Crystal, Space group, Case, Functional, Remark, Result
Ni₂LuB₂C, I4/mmm, -, SevenNet-0 (machine-learned potential), -, ΔEf -0.56 eV/atom
Ta₂O₅, Cmmm, biaxially strained by +1.5% in the (001) plane, PBE, without LO-TO splitting, top zone-centre optical mode 771 cm⁻¹
GaAlN2, P3m1, +1.5% biaxial strain in the (0001) plane, PBE, -, lattice parameter along the a axis 3.220 Å; cell length c 5.110 Å; density 4.512 g cm⁻³; mean distance to the closest neighbouring atom 1.934 Å; shortest Al–neighbor distance in the first coordination shell 1.913 Å; largest Al–ligand distance in the first coordination shell 1.941 Å
CaCo2S4, Fd-3m, -, TASK, -, calculated lowest direct band-gap energy E_dir 1.486 eV
NiPdPt₂Co₂, C2/m, "+1% (001) biaxial strain, out-of-plane dimension fixed", BLYP, -, density of electronic states g(E) within roughly 0.2 eV on either side of the Fermi level 1.133 states/eV per atom; degree of spin polarisation around EF -64.11 %; maximum local spin moment 1.920 μB
Ag₃LiO₂, Ibam, "+2% (001) biaxial strain, out-of-plane dimension fixed", PBE, -, me* 1.17 mₑ
matlockite-type BaFCl, P4/nmm, at 1 GPa, HSE06@PBE, -, calculated lowest direct band-gap energy E_dir 6.838 eV
TaW2, Fmmm, -2.4% uniaxial strain along [001], SCAN, -, calculated band gap 0.00 eV
In₂S₃, R3̄m, cell parameters taken from Sb₂S₃, SevenNet-l3i5+D3(BJ) (machine-learned potential), -, modulus of rigidity (Hill average) 14.55 GPa; modulus of elasticity (Hill average) 37.64 GPa; C11 84.96 GPa; C12 40.64 GPa; C13 10.62 GPa; C33 29.84 GPa
PtAu, Pm-3m, -, revPBE, -, density of electronic states g(E) within roughly 0.2 eV on either side of the Fermi level 0.710 states/eV per atom; Fermi velocity averaged over the Fermi surface 4.839 10⁵ m/s
ordered Sn₀.₅Si₀.₅O₂, P2₁, -, PBEsol, -, average Sn-site bond length (4 nearest neighbors) 2.011 Å
ThGa2, P6/mmm, "+1.5% biaxial strain in the (0001) plane, other dimensions held", LDA, -, density of electronic states g(E) within roughly 0.2 eV on either side of the Fermi level 0.233 states/eV per atom; Fermi velocity averaged over the Fermi surface 4.382 10⁵ m/s; E_strained − E_unstrained 7.770 meV atom⁻¹; ⟨σ∥⟩ (tension positive) 3.809 GPa
WTeO₆, P4/mbm, -, HSE06, -, calculated lowest direct band-gap energy E_dir 1.908 eV
TaHf₂C₃, Immm, -, PBE, -, calculated band gap 0.00 eV
GaNaK₂P₂, Ibam, "+3% [010] uniaxial strain, lateral dimensions fixed", PBE, -, mean distance to the closest neighbouring atom 2.810 Å; shortest P–neighbor distance in the first coordination shell 2.489 Å; largest P–ligand distance in the first coordination shell 2.489 Å
WHfO₅, Amm2, -, MACE-MPA-0 (machine-learned potential), -, atomic volume 14.7 Å^3/atom